Computed values

[ωB97M-V/C-PCM//B3LYP-D4] aqueous Ge–Ge hydrolysis of the germanium model cluster Ge(GeH3)F2–GeH3, 3 further explicit waters, in pure water, direct path with no adduct (remark: this method missed its lab check; ωB97M-V's barriers for Ge and SiGe are far above those from measured etch rates): overall free-energy barrier ΔG‡ (25 °C, largest climb from the reactants or any earlier minimum) = 152.3 kJ/mol, base-10 logarithm of the per-bond Eyring rate (s⁻¹) in neat water at 25 °C = -13.9
[HSE06 hybrid DFT] beta-Si3N4 (space group P63/m), interstitial Au, charge -2, spin 1/2, about Cs symmetry, nucleus: N with 4 Si at 1.76 to 2.05 Å, 1.88 Å from the atom with the most spin (remark: this charge is never the stable one): ¹⁴N HFC principal value A_ii (lowest in magnitude) = 25.8 MHz, ¹⁴N principal hyperfine coupling constant (middle by magnitude) = 26.4 MHz, ¹⁴N hyperfine A-tensor eigenvalue with the largest absolute value = 46.7 MHz, core spin-polarisation contribution to the ¹⁴N Fermi contact term = -6.24 MHz
[PBE0-D3(BJ)] gas-phase reaction ZnF2 + H2S → ZnF(SH) + HF (remark: not checked against measurements): reaction enthalpy at 298 K = -40.2 kJ/mol, ΔS(298 K, 1 bar) for the reaction = 9 J/(mol K)
[HSE06 on r2SCAN geometries] amorphous In-Zn mixed oxide with a molar In-to-Zn ratio of 1:5, O atom (bonded to 1 In and 3 Zn; 2.34 Å from the defect) at interstitial H (charge -1; as a hydroxyl; nearest metals Zn at 2.4 Å, Zn at 2.5 Å, Zn at 2.5 Å, Zn at 2.5 Å and Zn at 2.6 Å) (remark: such values missed their lab check; a learned potential made the glass; it may ionize in a larger cell; metals trap two of the electrons, and in HSE06 such forms are almost never as stable as charge +1): C_Q (e²qQ/h) of ¹⁷O = 2.43 MHz
[harmonic transition-state theory on rev-vdW-DF2] *CH2CHCO → *CHCHCO + *H over Rh(111) (remark: this method missed its lab check on barriers): log10(k_f/s⁻¹) at 200 °C = 8.7, log10(k_f/s⁻¹) at 300 °C = 9.5, log10(k_f/s⁻¹) at 400 °C = 10.0, log10 k_b (s⁻¹ per site, unit coverages) at 300 °C = 8.1
[r2SCAN meta-GGA] In-Ga-Zn oxide (amorphous, 2:2:1 metal atomic ratio), O atom (bonded to 2 In and 1 Ga; to 1 In and 2 Ga without the defect; 3.38 Å from the defect) at interstitial H (charge -1; as H on metal; nearest metals Zn at 1.6 Å, In at 2.1 Å, Ga at 2.7 Å, In at 2.8 Å and In at 3.3 Å) (remark: not checked against measurements; a learned potential made the glass; usually not the lowest form at this charge; includes a lasting rearrangement of the glass; without the cell's charged background, about 0.2 eV higher per unit of positive charge; with the core hole its sign may differ): O 1s binding energy shift in the initial-state approximation, relative to the O mean in the pristine film = -0.24 eV, defect-induced initial-state shift in the O 1s binding energy of the same atom = -0.11 eV
[RPBE//r2SCAN+rVV10] bare (11-20) face of AlN, neutral Ga atom on Al's site, 1.07 nm² cell (remark: r2SCAN+rVV10 missed its lab check): segregation energy from the fifth atomic layer to the top atomic layer (negative if favourable) = -0.40 eV, segregation energy from the fifth atomic layer to the second atomic layer (negative if favourable) = 0.01 eV, segregation energy from the fifth atomic layer to the third atomic layer (negative if favourable) = -0.03 eV, segregation energy from the fifth atomic layer to the fourth atomic layer (negative if favourable) = 0.00 eV
[PBEsol + Boltzmann transport] copper antimonide Cu2Sb (space group P4/nmm) (remark: the same calculation in r2SCAN missed its lab check): λ_a at 295 K, electron mean free path from (ρλ)_a/ρ_ph,a = 12.4 nm, electron mean free path in the c direction at 295 K, as the ρλ product over the electron-phonon resistivity = 12.5 nm, current-weighted electron MFP along a at 295 K = 13.0 nm, electron mean free path along [001], weighted by contribution to the current, at 295 K = 13.1 nm
[B3LYP-D4/C-PCM] SiF3-NHSiH3 cluster model of silicon nitride at the third transition state of Si–N cleavage by H2F3⁻(aq), 3 further explicit waters, etchant at 1 mol/L, associative path; at this point: Si-O forms: distance between the central Si and the leaving N = 1.906 Å, imaginary frequency magnitude = 75 cm^-1, d(Si–O) of the forming bond = 3.149 Å, entering group–reaction centre–leaving group angle = 88 deg
[CCSD(T)//ωB97X-D3(BJ)] gaseous C2F5I, name: pentafluoroiodoethane: vertical IP = 10.47 eV, adiabatic ionization energy (AIE) = 10.21 eV
[r2SCAN ΔSCF] amorphous InGaZnO4 (cooled at 3 K/ps), Ga atom (neighbours O at 1.78, 1.81, 1.86 and 2.00 Å; nearest metal Ga at 2.76 Å; 3.74 Å from the defect) at an O vacancy (charge +2; the missing O was bonded to 2 In, 1 Ga and 1 Zn; nearest metals Zn at 2.0 Å, In at 2.4 Å, Ga at 2.6 Å, In at 2.8 Å and Zn at 3.2 Å) (remark: not checked against measurements; a learned potential made the glass; without the cell's charged background, about 0.2 eV higher per unit of positive charge): Ga 2p XPS binding energy shift vs. the mean over Ga atoms in the defect-free film = 0.36 eV
[a collision-limit estimate on PBE0-D3(BJ)] gas-phase reaction Cu(nacnac)(C2H4) → Cu(nacnac) + C2H4, nacnac: N,N'-dimethyl-2,4-pentanediiminato (remark: not checked against measurements): log10 of the upper-bound first-order rate constant (s⁻¹) in the high-pressure limit at 200 °C = 3.3, log10 of the upper-bound first-order rate constant (s⁻¹) in the high-pressure limit at 300 °C = 5.9, log10 of the upper-bound first-order rate constant (s⁻¹) in the high-pressure limit at 400 °C = 7.8
[ωB97X-D3(BJ)] the gas-phase addition MoO2I2 + SiH4 → MoO(SiH3)(OH)I2: change in entropy from reactants to products at 298 K and 1 bar = -135.4 J/(mol K), vibrational zero-point term in Δ_rH = 13.8 kJ/mol
[transition-state theory on HSE06-D3(BJ)//r2SCAN+rVV10] amorphous SiO2 with 4.1 OH per nm², reaction Si(OH)(OtBu)3 → C12H27O4Si* + H* (by O-H scission, opening one of the surface's Si-O bonds; Si(OH)(OtBu)3 = tris(tert-butoxy)(hydroxy)silane), 1.45 nm² cell, gas at 10 Pa (remark: r2SCAN+rVV10 missed its lab check on sticking probabilities; one patch of a glass that a learned potential made; the product can fall back, so it assumes a further step that takes 1 s; the slab has a lower form): log10 of the net rate per site in s⁻¹ at 150 °C, ignoring competing reactions = -2.0, log10 of the net rate per site in s⁻¹ at 250 °C, ignoring competing reactions = -2.0, log10 of the net rate per site in s⁻¹ at 350 °C, ignoring competing reactions = -4.2, log10 of the net rate per site in s⁻¹ at 450 °C, ignoring competing reactions = -5.9
[r2SCAN meta-GGA] Al-site Mg at the symmetric tilt grain boundary with (112) boundary plane and [1-10] tilt axis in θ-CuAl2, substituting for Al 1.1 Å from the boundary plane, one solute atom per 0.83 nm² (remark: not checked against measurements): bulk-to-segregation-site energy difference for the solute, substitutional in bulk CuAl2 as reference (negative = exothermic segregation) = -0.30 eV
[ωB97X-D3(BJ)] gaseous SiH2(OH)⁻, singlet, anion of: dihydrido(hydroxo)silicon: Si partial atomic charge (Hirshfeld) = -0.32 e, Hirshfeld net atomic charge of each hydrogen atom bonded only to the central silicon atom = -0.19 e, Hirshfeld charge on the OH ligand = -0.30 e
[PBE0-D3(BJ)/SMD//B3LYP-D4] Sn–O bond scission in Sn(OH)3-OSn(OH)3, a molecular model of SnO2, via acidic hydrolysis with H3O⁺ in water, 3 further explicit waters, etchant at 1 mol/L, hydrolysis (remark: this method missed its lab check; includes the metal's uptake of water; the metal may hold too few waters; forms with a further bridge, which can be much lower, were left out): G(reactant complex) − G(separated reactants) at 25 °C = -64.4 kJ/mol, activation free energy ΔG‡ for breaking the Sn-O bond at 25 °C (referenced to infinitely separated reactants) = -21.1 kJ/mol, relative free energy of the product complex (PC) at 25 °C, with the sum of the isolated reactants set to zero = -51.0 kJ/mol
[r2SCAN+rVV10//rev-vdW-DF2] the reaction Ti(CH3)(Cp)* → Ti(CH3)* + (Cp)* on N/Ti-terminated TiN(100) (remark: this method puts whole depositions too far uphill): reaction energy at infinite separation of the adsorbed species = 1.96 eV
[RPBE//r2SCAN+rVV10] Si(100)-2×1 with the dangling bond of every dimer atom saturated by one H, etch step (*Si)2(*SiH)SiCl + H2O(g) → (*Si)2SiCl(OH) + *SiH2 (H2O breaking the Si-Si dimer bond), 1.18 nm² cell (remark: r2SCAN+rVV10 missed its lab check on barriers): E(TS) − E(adsorbed reactants) = 1.62 eV, E(TS) − E(separated reactants) = 1.69 eV, energy barrier for the reverse reaction = 1.82 eV, E_a,overall (largest value of later-state energy minus earlier-state energy) = 1.69 eV
[harmonic transition-state theory on r2SCAN+rVV10//rev-vdW-DF2] CH3CH2CH(ads) → CH3CH2C(ads) + H(ads) on Si-terminated C54-phase TiSi2(111) (remark: the same calculation in rev-vdW-DF2 missed its lab check on barriers): log10(k_f/s⁻¹) at 200 °C = 7.5, log10(k_f/s⁻¹) at 300 °C = 8.5, log10(k_f/s⁻¹) at 400 °C = 9.2, log10 k_b (s⁻¹ per site, unit coverages) at 300 °C = 8.4
[r2SCAN ΔSCF] beta-Ga2O3 (space group C2/m), Al on Ga's site next to Si on Ga's site, charge +1, on the Ga site with 6 O at 1.94 to 2.07 Å and the Ga site with 4 O at 1.84 to 1.87 Å, atom: O with 1 Si at 1.66 Å and 1 Al at 2.00 Å, 1.7 Å from the defect (remark: such values missed their lab check): O 1s core-level shift relative to the same site in the perfect crystal = 0.77 eV, O 1s core-level shift with respect to the site-averaged pristine bulk value = 0.87 eV, O 1s BE shift due to initial-state effects, relative to the same lattice site in the pristine bulk = 0.32 eV, ΔE_B(O 1s) due to final-state effects (vs. the same site in the pristine host) = 0.45 eV
[r2SCAN meta-GGA] interstitial H in a stack with an a-Al2O3 dielectric and Mo(110) top and bottom electrodes, 1.3 Å from the electrode's outer plane at interface 1, 8.9×10¹³ per cm² (remark: one site in one model): Bader electrons gained by the electrode from the defect = -0.33, shortest bond distance from the H atom, to a neighboring Mo = 1.81 Å, Bader charge of the H atom = -0.50 e
[harmonic transition-state theory on optB88-vdW//rev-vdW-DF2] reaction CH3NC(CH2)NCH3* + O* → CH3NC(CH2)NCH2* + OH* on the Ru(10-11) surface (remark: the same calculation in rev-vdW-DF2 missed its lab check on barriers): common logarithm of the rate constant of the forward reaction in s⁻¹ per site, at 200 °C and unit coverages = -0.3, common logarithm of the rate constant of the forward reaction in s⁻¹ per site, at 300 °C and unit coverages = 2.0, common logarithm of the rate constant of the forward reaction in s⁻¹ per site, at 400 °C and unit coverages = 3.6, log10 k_b (s⁻¹ per site, unit coverages) at 300 °C = 5.1
[rev-vdW-DF2] single Y atom on freestanding 1H-TaS2 monolayer with one S vacancy in the top S layer, at the transition state for passing through: distortion energy of the sheet = 5.11 eV
[LAK + Boltzmann transport with a constant mean free path] B2 MgTl (space group Pm-3m), r2SCAN structure (remark: not checked against measurements): transverse ordinary magnetoresistance Δρ/ρ_0 (three-axis mean, B × mean free path = 100 T·nm) = 1.7 %, transverse ordinary magnetoresistance Δρ/ρ_0 (three-axis mean, B × mean free path = 1000 T·nm) = 41 %, longitudinal orbital MR (three-axis average, field × mean free path = 100 T nm) = 0.79 %, longitudinal orbital MR (three-axis average, field × mean free path = 1000 T nm) = 14 %
[a collision-limit estimate on ωB97M-V//PBE0-D3(BJ)] the gas-phase reaction MgCpH → MgCp + H (remark: not checked against measurements): log10 of the upper-bound first-order rate constant (s⁻¹) in the high-pressure limit at 200 °C = -17.8, log10 of the upper-bound first-order rate constant (s⁻¹) in the high-pressure limit at 300 °C = -11.9, log10 of the upper-bound first-order rate constant (s⁻¹) in the high-pressure limit at 400 °C = -7.7
[r2SCAN meta-GGA] single F-for-O substitution in an amorphous oxide with cation composition In:Ga:Zn = 1:3:6, charge +1, as a fluoride ion, with F bonded to Zn at 1.97 Å, Zn at 1.99 Å, In at 2.51 Å (remark: a learned potential made the glass; a lower form of another sort isn't counted): highest defect-mode frequency in the harmonic, fixed-host approximation = 420 cm^-1, net charge on that F (Bader partitioning) = -0.80 e
[r2SCAN-D4//ωB97X-D3(BJ)] gaseous SiMe2(OH), name: hydroxodimethylsilicon (remark: not checked against measurements): vertical IP = 7.42 eV, adiabatic ionization energy (AIE) = 6.26 eV, vertical electron affinity = 0.15 eV, adiabatic electron affinity (AEA) = 0.74 eV, VDE of the anion = 1.30 eV
[r2SCAN+rVV10] tetragonal (P42/nmc) ZrO2 with Se on 6.25% of the anion sites, stress-free, Zr32O60Se4 cell (remark: the tetragonal cell is distorted, and is tetragonal only on average): effective number of nearest neighbors of Zr = 6.1, average first-shell bond length of Zr = 2.147 Å, effective number of nearest neighbors of O = 3.2, average first-shell bond length of O = 2.146 Å, effective number of nearest neighbors of Se = 3.9, average first-shell bond length of Se = 2.677 Å
[HSE06 hybrid DFT] gallium arsenide GaAs, Rh at the Ga position (remark: spin-orbit coupling matters here, and is left out; less sure for a partly filled d or f shell; a charge may not be stable): trap level E_t − E_v (1-/2-) = 1.30 eV, trap depth E_c − E_t (1-/2-) = 0.06 eV
[PBE0-D3(BJ)//ωB97X-D3(BJ)] reaction WCl3(NH2)(g) + e⁻ → WCl3(g) + NH2⁻(g) (remark: not checked against measurements): E_th (thermochemical, 0 K) = 3.01 eV
[DD-PBE0] Cl-doped amorphous In-Zn-O (one Cl_O, In:Zn = 2:1), Fermi level at the conduction band minimum, against ½Cl2 and ½O2 (remark: a learned potential made the glass; not checked against measurements; some sites trap no further electrons): σ of the defect formation energy E^f over all sampled sites for q = +1 = 0.34 eV